First-principles data

crystal	space group	method	result
PdSr3Ba	#221	DFT-r2SCAN	average QTAIM atomic volume of Ba 57.5 Å³; average QTAIM atomic volume of Sr 34.0 Å³; average QTAIM atomic volume of Pd 61.2 Å³
Sc2SrRa2O6	#139	DFT-r2SCAN	average QTAIM atomic volume of Ra 27.1 Å³; average QTAIM atomic volume of Sr 16.3 Å³; average QTAIM atomic volume of Sc 9.4 Å³; average QTAIM atomic volume of O 15.5 Å³
PtAg3Cl8	#21	r2SCAN+rVV10	average QTAIM atomic volume of Ag 18.3 Å³; average QTAIM atomic volume of Pt 14.2 Å³; average QTAIM atomic volume of Cl 27.0 Å³
CuNa3K3Br8	#12	r2SCAN+U+rVV10	average QTAIM atomic volume of K 21.4 Å³; average QTAIM atomic volume of Na 9.7 Å³; average QTAIM atomic volume of Cu 13.0 Å³; average QTAIM atomic volume of Br 41.6 Å³
Ag6SbBr12	#148	r2SCAN+rVV10	average QTAIM atomic volume of Ag 20.2 Å³; average QTAIM atomic volume of Sb 19.0 Å³; average QTAIM atomic volume of Br 32.2 Å³
AcLiCl4	#88	r2SCAN+rVV10	average QTAIM atomic volume of Li 3.7 Å³; average QTAIM atomic volume of Ac 23.2 Å³; average QTAIM atomic volume of Cl 32.0 Å³
BaPbS2O8	#26	DFT-r2SCAN	average QTAIM atomic volume of Ba 22.8 Å³; average QTAIM atomic volume of Pb 20.9 Å³; average QTAIM atomic volume of S 3.4 Å³; average QTAIM atomic volume of O 14.4 Å³
C8H18Cl2Cu2S2	#14	r2SCAN+rVV10	average QTAIM atomic volume of Cu 14.2 Å³; average QTAIM atomic volume of C 8.7 Å³; average QTAIM atomic volume of H 5.8 Å³; average QTAIM atomic volume of S 18.3 Å³; average QTAIM atomic volume of Cl 29.4 Å³
Ti2Np2O5S2	#139	DFT-r2SCAN	average QTAIM atomic volume of Np 17.5 Å³; average QTAIM atomic volume of Ti 7.6 Å³; average QTAIM atomic volume of O 14.5 Å³; average QTAIM atomic volume of S 22.7 Å³
Zn2AgRhBa4	#187	r2SCAN+rVV10	average QTAIM atomic volume of Ba 47.8 Å³; average QTAIM atomic volume of Rh 32.0 Å³; average QTAIM atomic volume of Ag 30.7 Å³; average QTAIM atomic volume of Zn 24.3 Å³
Ga2Au3	#62	DFT-r2SCAN	average QTAIM atomic volume of Au 21.1 Å³; average QTAIM atomic volume of Ga 13.4 Å³
Ag2Mg3Sr2	#12	DFT-r2SCAN	average QTAIM atomic volume of Sr 23.2 Å³; average QTAIM atomic volume of Mg 17.1 Å³; average QTAIM atomic volume of Ag 47.4 Å³
ScLa2Tl3Te6	#12	r2SCAN+rVV10	average QTAIM atomic volume of Tl 32.5 Å³; average QTAIM atomic volume of La 23.6 Å³; average QTAIM atomic volume of Sc 12.5 Å³; average QTAIM atomic volume of Te 44.3 Å³
PdSnTe	Pca21	DFT-r2SCAN	average QTAIM atomic volume of Pd 20.3 Å³; average QTAIM atomic volume of Sn 22.3 Å³; average QTAIM atomic volume of Te 28.3 Å³
orthorhombic BaCl2	Pnma	r2SCAN+rVV10	average QTAIM atomic volume of Ba 25.8 Å³; average QTAIM atomic volume of Cl 30.5 Å³
PdLa2Ge3	#25	DFT-r2SCAN	average QTAIM atomic volume of La 22.8 Å³; average QTAIM atomic volume of Pd 23.6 Å³; average QTAIM atomic volume of Ge 23.5 Å³